First-principles data

r²SCAN + Boltzmann transport with a constant mean free path gives delta-Ni2Al3 in P-3m1 (r2SCAN structure) (remark: this method missed its lab check) an ordinary weak-field Hall coefficient at 295 K (negative if electron-like) (field along a) of 2.36 ×10⁻¹⁰ m³/C, an ordinary weak-field Hall coefficient at 295 K (negative if electron-like) (field along c) of 3.63 ×10⁻¹⁰ m³/C and an ordinary weak-field Hall coefficient at 295 K (negative if electron-like) (averaged over directions) of 2.78 ×10⁻¹⁰ m³/C.